Relaxed structures from a DFT study of Cr on Si's site at the C core of the 90° Shockley partial in SiC (F-43m)

They can include metastable forms and reference structures, such as a clean host or a free molecule. Learned potentials proposed many of the starting structures, and made any amorphous part.

The defect in the dipole's cell (C288CrSi287, charge +2, net moment 2 μB), relaxed in r2SCAN:
576
Lattice="15.0888 -15.1411 0.0158 16.9147 15.1411 -0.0209 0 0 12.3218" pbc="T T T"
C 8.442 -7.879 0.015
Si 15.606 -7.253 0.005
C 15.645 -5.362 0.005
C 20.931 -5.378 0.007
Si 22.705 -4.785 0.024
Si 6.601 -4.702 0.01
Si 17.434 -4.732 0.003
C 22.763 -2.898 0.028
C 27.85 -2.926 0.011
C 6.528 -2.804 0.006
C 12.189 -2.822 0.002
C 17.54 -2.842 0
Si 2.878 -2.2 0.008
Si 14.033 -2.201 0.003
C 2.631 -0.308 0.022
C 14.282 -0.314 0.004
Si 6.042 0.376 0.026
C 27.247 2.15 -0.003
C 16.272 2.213 -0.003
Si 18.078 2.847 -0.006
Si 12.825 2.903 -0.002
C 18.151 4.736 -0.001
C 23.541 4.699 0.028
C 12.863 4.763 0.005
Si 25.349 5.332 0.001
Si 14.63 5.38 0.002
Si 19.948 5.358 0.003
C 9.34 7.242 -0.002
C 14.636 7.254 0.005
C 19.966 7.257 0.001
Si 11.106 7.852 0.02
Si 16.401 7.889 -0.001
Si 21.755 7.889 0.005
C 11.085 9.71 0.047
C 16.366 9.776 -0.005
C 21.732 9.793 -0.005
Si 12.832 10.35 0.007
Si 18.129 10.409 -0.008
C 18.036 12.301 -0.016
Si 14.471 12.907 -0.017
Si 10.932 0.506 0.111
Si 23.523 2.775 0.055
Si 24.539 -2.328 0.169
C 25.113 -0.53 0.694
Si 8.785 0.518 1.196
C 26.619 -0.508 1.358
C 13.048 -12.936 1.542
Si 14.808 -12.293 1.547
C 14.736 -10.405 1.547
C 20.03 -10.364 1.532
Si 11.128 -9.806 1.55
Si 16.501 -9.767 1.546
C 11.129 -7.886 1.546
C 16.491 -7.882 1.545
C 21.776 -7.88 1.54
Si 12.928 -7.255 1.547
Si 18.261 -7.247 1.544
C 12.966 -5.352 1.547
C 18.293 -5.367 1.544
C 7.55 -5.298 1.546
Si 20.069 -4.75 1.546
Si 9.366 -4.67 1.511
Si 14.773 -4.731 1.546
C 20.153 -2.866 1.54
C 14.877 -2.836 1.547
C 9.405 -2.733 1.458
Si 11.326 -2.163 1.527
Si 16.698 -2.204 1.539
C 22.177 -0.381 1.49
C 16.932 -0.317 1.525
Si 18.762 0.315 1.498
Si 30.17 0.312 1.509
C 3.26 2.232 1.532
C 13.639 2.223 1.54
C 18.954 2.202 1.528
C 8.445 2.32 1.472
Si 26.264 2.726 1.547
Si 20.789 2.809 1.533
Si 4.976 2.914 1.514
Si 15.425 2.855 1.539
Si 10.201 2.954 1.53
C 15.492 4.738 1.541
C 20.842 4.714 1.541
C 26.241 4.666 1.536
C 10.217 4.795 1.54
Si 6.694 5.41 1.51
Si 11.99 5.384 1.545
Si 17.274 5.371 1.539
C 17.29 7.261 1.54
C 22.665 7.258 1.548
Si 13.75 7.872 1.548
Si 19.07 7.892 1.539
C 19.042 9.789 1.535
Si 15.465 10.395 1.536
Si 20.82 10.428 1.534
C 15.376 12.281 1.524
Si 17.112 12.93 1.522
C 16.897 14.822 1.514
Si 23.547 -7.29 1.551
Si 7.543 -7.235 1.557
C 23.545 -5.446 1.56
Si 25.297 -4.843 1.626
C 3.828 -2.813 1.554
Si 21.93 -2.271 1.555
Si 26.982 -2.343 1.566
Si 5.609 -2.155 1.566
C 5.335 -0.263 1.608
C 11.718 -0.295 1.585
Si 13.493 0.34 1.554
Si 3.468 0.351 1.56
C 24.376 2.11 1.644
Si 22.65 5.335 1.567
C 11.989 7.242 1.557
C 13.718 9.746 1.55
C 25.275 -3.004 1.719
Si 23.925 0.229 1.884
C 9.086 -0.277 2.929
Si 8.591 -2.119 3.032
C 29.291 -0.338 3.016
Si 21.341 0.271 3.019
Si 27.415 0.259 2.973
Si 7.578 2.96 3.021
C 7.578 4.804 3.046
C 15.714 -12.924 3.087
Si 17.458 -12.278 3.09
C 12.049 -10.422 3.087
C 17.394 -10.399 3.086
Si 13.831 -9.781 3.086
Si 19.145 -9.754 3.081
C 8.441 -7.884 3.094
C 13.823 -7.886 3.085
C 19.132 -7.885 3.083
Si 15.606 -7.255 3.085
Si 20.895 -7.269 3.082
Si 10.235 -7.235 3.083
C 15.646 -5.364 3.084
C 20.906 -5.414 3.086
C 10.256 -5.303 3.072
Si 22.672 -4.843 3.093
Si 12.081 -4.708 3.086
Si 17.433 -4.734 3.083
Si 6.652 -4.648 3.092
C 22.68 -3.017 3.09
C 27.86 -2.912 3.111
C 12.16 -2.804 3.094
C 17.535 -2.846 3.08
C 6.648 -2.671 3.09
Si 2.869 -2.201 3.087
Si 14.023 -2.196 3.088
Si 19.328 -2.222 3.077
C 2.633 -0.307 3.087
C 14.281 -0.309 3.104
C 19.545 -0.333 3.056
Si 0.82 0.328 3.07
Si 16.103 0.327 3.08
Si 10.867 0.361 3.101
C 11.012 2.242 3.064
C 16.278 2.213 3.076
C 21.654 2.159 3.093
C 27.243 2.161 3.061
C 5.825 2.347 3.066
Si 18.084 2.844 3.072
Si 29.029 2.819 3.058
Si 12.792 2.862 3.077
C 12.845 4.736 3.084
C 18.155 4.737 3.077
C 23.543 4.684 3.124
Si 25.35 5.326 3.083
Si 9.343 5.406 3.075
Si 14.62 5.366 3.082
Si 19.954 5.361 3.08
C 14.63 7.244 3.085
C 9.339 7.253 3.083
C 19.975 7.267 3.078
Si 11.11 7.848 3.103
Si 16.397 7.884 3.08
Si 21.769 7.905 3.083
C 11.095 9.696 3.131
C 16.363 9.771 3.076
C 21.763 9.832 3.074
Si 12.833 10.354 3.098
Si 18.125 10.407 3.072
C 18.031 12.298 3.064
Si 14.473 12.915 3.059
Si 5.989 0.508 3.186
Si 23.53 2.76 3.179
Si 24.363 -2.346 3.266
C 23.841 -0.512 3.743
Si 8.126 0.524 4.282
C 22.304 -0.499 4.407
C 13.038 -12.938 4.621
Si 14.805 -12.296 4.626
C 14.733 -10.407 4.627
C 20.03 -10.362 4.629
Si 11.148 -9.782 4.628
Si 16.5 -9.77 4.626
C 11.139 -7.872 4.623
C 16.488 -7.885 4.626
C 21.778 -7.877 4.623
Si 18.258 -7.251 4.623
Si 23.548 -7.278 4.639
Si 7.543 -7.236 4.635
Si 12.934 -7.249 4.624
C 18.288 -5.374 4.624
C 23.547 -5.426 4.645
C 7.55 -5.301 4.632
C 12.97 -5.35 4.622
Si 20.062 -4.764 4.623
Si 9.364 -4.672 4.625
Si 14.775 -4.73 4.624
C 20.137 -2.891 4.621
C 3.814 -2.825 4.622
C 14.881 -2.839 4.623
C 9.401 -2.735 4.626
Si 21.909 -2.327 4.612
Si 26.966 -2.274 4.634
Si 5.585 -2.159 4.626
Si 16.698 -2.205 4.621
C 26.742 -0.382 4.554
C 16.929 -0.318 4.619
Si 3.421 0.349 4.637
Si 13.445 0.345 4.644
Si 18.74 0.318 4.601
Si 30.155 0.311 4.572
C 3.256 2.234 4.618
C 13.631 2.223 4.621
C 18.943 2.207 4.615
C 8.435 2.323 4.558
Si 20.772 2.823 4.617
Si 26.339 2.807 4.633
Si 4.976 2.918 4.622
Si 10.195 2.915 4.598
Si 15.424 2.851 4.617
C 15.491 4.735 4.621
C 20.836 4.723 4.623
C 26.278 4.712 4.618
C 10.214 4.771 4.611
Si 22.644 5.343 4.643
Si 6.696 5.409 4.597
Si 11.985 5.375 4.626
Si 17.274 5.368 4.618
C 11.988 7.235 4.639
C 17.289 7.258 4.619
C 22.662 7.262 4.627
Si 13.751 7.867 4.628
Si 19.069 7.888 4.618
C 13.721 9.738 4.63
C 19.039 9.784 4.612
Si 15.466 10.396 4.616
Si 20.816 10.421 4.612
C 15.377 12.286 4.604
Si 17.114 12.931 4.602
C 16.896 14.825 4.584
Si 25.305 -4.825 4.683
C 25.283 -2.974 4.739
Si 11.295 -2.163 4.651
C 5.199 -0.284 4.675
C 11.574 -0.273 4.691
C 24.557 2.144 4.734
Si 24.995 0.261 4.952
C 7.824 -0.287 5.997
Si 21.511 0.265 6.045
Si 8.324 -2.153 6.105
C 19.631 -0.336 6.102
C 29.366 -0.339 6.127
Si 27.57 0.264 6.087
C 21.685 2.163 6.133
C 5.872 2.26 6.147
Si 7.582 2.947 6.109
C 7.577 4.793 6.131
Si 9.344 5.394 6.149
C 18.037 12.302 6.146
Si 14.475 12.907 6.144
C 15.71 -12.924 6.168
Si 17.454 -12.277 6.171
C 12.053 -10.413 6.169
C 17.394 -10.394 6.167
Si 13.833 -9.776 6.169
Si 19.145 -9.737 6.163
C 8.442 -7.88 6.175
C 13.823 -7.881 6.167
C 19.138 -7.867 6.164
Si 15.607 -7.252 6.166
Si 10.24 -7.244 6.164
Si 20.906 -7.249 6.163
C 15.645 -5.361 6.166
C 20.929 -5.378 6.168
C 10.271 -5.327 6.153
Si 22.703 -4.783 6.183
Si 6.601 -4.701 6.17
Si 12.09 -4.719 6.163
Si 17.433 -4.732 6.164
C 22.756 -2.897 6.185
C 27.852 -2.919 6.169
C 6.528 -2.803 6.166
C 12.19 -2.822 6.163
C 17.538 -2.843 6.161
Si 2.879 -2.199 6.17
Si 14.033 -2.201 6.164
Si 19.339 -2.219 6.153
C 2.632 -0.308 6.184
C 14.283 -0.314 6.166
Si 0.81 0.328 6.159
Si 16.094 0.326 6.154
Si 6.042 0.376 6.187
C 16.272 2.212 6.158
C 27.267 2.159 6.164
C 11.06 2.343 6.154
Si 18.078 2.846 6.154
Si 23.54 2.764 6.214
Si 29.041 2.831 6.153
Si 12.825 2.903 6.159
C 18.15 4.736 6.159
C 23.545 4.689 6.182
C 12.863 4.763 6.166
Si 25.35 5.331 6.161
Si 14.63 5.379 6.163
Si 19.947 5.359 6.161
C 9.341 7.244 6.159
C 14.637 7.253 6.167
C 19.965 7.257 6.16
Si 11.107 7.854 6.18
Si 16.402 7.889 6.16
Si 21.754 7.891 6.163
C 11.085 9.713 6.207
C 16.367 9.776 6.157
C 21.731 9.795 6.154
Si 12.832 10.354 6.167
Si 18.13 10.409 6.153
Si 24.527 -2.322 6.327
Si 10.932 0.506 6.272
C 25.063 -0.5 6.76
Si 8.786 0.518 7.356
C 26.592 -0.496 7.479
C 9.406 -2.732 7.619
C 22.174 -0.373 7.648
C 8.445 2.32 7.633
C 13.052 -12.935 7.706
Si 14.81 -12.292 7.71
C 14.737 -10.404 7.708
C 20.03 -10.364 7.693
Si 11.129 -9.804 7.711
Si 16.502 -9.767 7.707
C 11.129 -7.885 7.707
C 16.491 -7.882 7.706
C 21.776 -7.879 7.701
Si 12.929 -7.255 7.708
Si 23.547 -7.289 7.712
Si 7.543 -7.233 7.716
Si 18.261 -7.247 7.705
C 12.966 -5.351 7.708
C 18.294 -5.366 7.704
C 23.544 -5.443 7.72
C 7.55 -5.296 7.707
Si 9.366 -4.669 7.672
Si 14.773 -4.73 7.707
Si 20.069 -4.75 7.707
C 20.153 -2.865 7.701
C 3.828 -2.812 7.715
C 14.878 -2.836 7.709
Si 21.929 -2.267 7.714
Si 26.972 -2.332 7.716
Si 5.609 -2.155 7.727
Si 11.327 -2.163 7.688
Si 16.699 -2.204 7.701
C 11.719 -0.294 7.747
C 16.936 -0.317 7.688
Si 13.494 0.34 7.715
Si 18.767 0.315 7.66
Si 30.171 0.314 7.673
Si 3.468 0.351 7.721
C 3.26 2.232 7.694
C 13.64 2.223 7.701
C 18.955 2.202 7.687
Si 26.266 2.73 7.708
Si 20.789 2.812 7.688
Si 4.977 2.914 7.676
Si 15.426 2.855 7.7
Si 10.201 2.954 7.691
C 15.493 4.738 7.702
C 20.842 4.716 7.698
C 26.241 4.669 7.696
C 10.217 4.795 7.7
Si 22.648 5.342 7.716
Si 6.694 5.41 7.671
Si 11.99 5.384 7.706
Si 17.275 5.371 7.7
C 11.989 7.242 7.717
C 17.29 7.261 7.701
C 22.664 7.263 7.703
Si 13.75 7.873 7.707
Si 19.071 7.892 7.699
C 13.718 9.746 7.709
C 19.042 9.789 7.696
Si 15.465 10.395 7.697
Si 20.82 10.428 7.694
C 15.376 12.281 7.685
Si 17.113 12.93 7.684
C 16.897 14.822 7.677
Si 25.296 -4.841 7.784
C 5.335 -0.262 7.769
C 24.375 2.12 7.805
C 25.27 -2.999 7.869
Si 23.93 0.25 8.002
C 9.086 -0.277 9.089
Si 27.38 0.256 9.137
C 15.714 -12.924 9.249
C 12.047 -10.423 9.248
C 17.394 -10.399 9.247
Si 13.83 -9.782 9.247
Si 19.145 -9.753 9.242
C 13.823 -7.886 9.246
C 19.132 -7.885 9.244
Si 15.607 -7.255 9.246
Si 20.895 -7.269 9.242
Si 10.236 -7.233 9.244
C 15.647 -5.364 9.245
C 20.905 -5.413 9.246
C 10.257 -5.301 9.233
Si 12.081 -4.708 9.247
Si 17.434 -4.733 9.244
C 17.538 -2.845 9.242
Si 2.869 -2.201 9.249
Si 14.023 -2.195 9.25
Si 19.332 -2.22 9.24
Si 8.591 -2.119 9.193
C 2.632 -0.307 9.248
C 19.557 -0.331 9.221
C 29.278 -0.338 9.172
Si 0.818 0.328 9.233
Si 16.104 0.328 9.242
Si 21.355 0.283 9.182
C 11.012 2.242 9.225
C 16.279 2.213 9.237
C 27.235 2.159 9.222
C 5.826 2.347 9.227
Si 18.085 2.845 9.232
Si 29.025 2.817 9.22
Si 12.792 2.863 9.238
Si 7.578 2.96 9.182
C 12.845 4.737 9.244
C 18.156 4.737 9.237
C 7.578 4.803 9.207
Si 25.348 5.332 9.242
Si 9.343 5.406 9.236
Si 14.62 5.366 9.242
Si 19.954 5.362 9.24
C 14.63 7.244 9.246
C 9.338 7.253 9.244
C 19.976 7.268 9.239
Si 16.397 7.884 9.241
Si 21.77 7.906 9.242
C 16.362 9.771 9.237
C 21.763 9.832 9.235
Si 18.125 10.406 9.234
C 18.03 12.298 9.225
Si 14.467 12.915 9.217
Si 17.458 -12.278 9.251
C 8.441 -7.879 9.254
Si 22.672 -4.844 9.254
Si 6.652 -4.647 9.253
C 22.681 -3.016 9.251
C 27.854 -2.913 9.261
C 12.161 -2.803 9.255
C 6.648 -2.671 9.251
C 14.282 -0.309 9.265
Si 10.867 0.361 9.262
Si 5.989 0.508 9.347
C 21.651 2.17 9.251
Si 23.515 2.796 9.323
C 23.535 4.709 9.271
Si 11.11 7.847 9.262
C 11.094 9.696 9.288
Si 12.831 10.354 9.254
Si 24.374 -2.363 9.415
C 23.841 -0.535 9.838
Si 8.126 0.524 10.442
C 22.339 -0.492 10.573
C 26.738 -0.418 10.716
Si 30.143 0.309 10.733
C 8.435 2.323 10.719
C 16.89 14.824 10.744
C 13.034 -12.94 10.782
Si 14.801 -12.298 10.787
C 14.732 -10.409 10.788
C 20.03 -10.362 10.791
Si 11.145 -9.782 10.788
Si 16.499 -9.77 10.787
C 11.139 -7.872 10.783
C 16.488 -7.885 10.787
C 21.778 -7.878 10.784
Si 18.258 -7.251 10.784
Si 23.547 -7.281 10.799
Si 7.543 -7.235 10.796
Si 12.934 -7.249 10.785
C 18.29 -5.372 10.785
C 23.545 -5.43 10.806
C 7.55 -5.3 10.793
C 12.971 -5.35 10.783
Si 20.065 -4.762 10.785
Si 25.304 -4.834 10.844
Si 9.364 -4.671 10.786
Si 14.776 -4.73 10.785
C 20.145 -2.887 10.783
C 3.814 -2.826 10.783
C 14.883 -2.838 10.784
C 9.401 -2.734 10.787
Si 21.921 -2.327 10.778
Si 26.967 -2.283 10.793
Si 5.585 -2.16 10.787
Si 11.295 -2.163 10.812
Si 16.7 -2.204 10.782
C 5.199 -0.285 10.836
C 16.931 -0.317 10.78
Si 3.421 0.349 10.798
Si 13.445 0.345 10.805
Si 18.744 0.32 10.763
C 3.256 2.233 10.779
C 13.631 2.223 10.781
C 18.942 2.208 10.776
Si 20.769 2.827 10.778
Si 26.319 2.803 10.784
Si 4.976 2.918 10.783
Si 10.195 2.915 10.759
Si 15.424 2.852 10.778
C 15.491 4.736 10.781
C 20.836 4.726 10.785
C 26.276 4.716 10.778
C 10.214 4.771 10.771
Si 22.643 5.349 10.803
Si 6.696 5.409 10.758
Si 11.985 5.375 10.786
Si 17.275 5.368 10.779
C 11.988 7.235 10.799
C 17.29 7.258 10.78
C 22.662 7.266 10.788
Si 13.75 7.868 10.788
Si 19.07 7.888 10.779
C 13.719 9.739 10.789
C 19.039 9.784 10.773
Si 15.464 10.396 10.776
Si 20.817 10.42 10.773
C 15.373 12.286 10.763
Si 17.111 12.931 10.762
C 25.282 -2.984 10.897
C 11.573 -0.273 10.851
C 24.506 2.238 10.856
Cr 24.881 0.298 11.171
C 7.824 -0.287 12.158
Si 27.538 0.247 12.244
Si 21.517 0.27 12.218
C 15.709 -12.925 12.328
Si 17.453 -12.277 12.332
C 12.048 -10.418 12.33
C 17.394 -10.395 12.328
Si 13.83 -9.779 12.33
Si 19.144 -9.737 12.324
C 13.821 -7.883 12.328
C 19.138 -7.867 12.325
Si 10.24 -7.244 12.325
Si 20.907 -7.249 12.324
C 10.271 -5.327 12.314
Si 12.09 -4.719 12.324
Si 8.324 -2.153 12.266
Si 19.341 -2.218 12.315
C 19.636 -0.335 12.263
C 29.357 -0.34 12.288
Si 0.808 0.327 12.318
Si 16.093 0.327 12.314
C 21.677 2.164 12.297
C 5.872 2.26 12.308
C 11.06 2.343 12.315
Si 29.03 2.824 12.311
Si 7.582 2.946 12.27
C 7.577 4.793 12.292
Si 9.343 5.393 12.311
